Calculated properties

crystal & system & theory & remark & calculated first moment of the lowest minority-spin in-gap impurity band above the VBM [eV] & calculated minimum energy of the lowest spin-minority impurity band in the band gap, measured from the valence band maximum [eV] & calculated E$_{IB}$,top − E$_{VBM}$ for the lowest minority-spin in-gap impurity band [eV] & filling fraction of the lowest-lying minority-spin impurity band within the gap [%] & Ge-projected weight of the lowest spin-minority gap impurity band [%] & lowest minority-spin in-gap IB weight on Ge's neighbors [%] \\
\hline
cubic BN (F-43m) with Ge on 1.56% of the N sites (1.3×10²¹ cm⁻³) & periodic array of neutral dopants, at the undoped r2SCAN lattice, site symmetry 3m, no spin-orbit coupling & HSE06 on r2SCAN geometries & not checked against measurements; another form is close in energy, and other methods may prefer it & 1.91 & 1.67 & 2.15 & 100 & 35 & 29 \\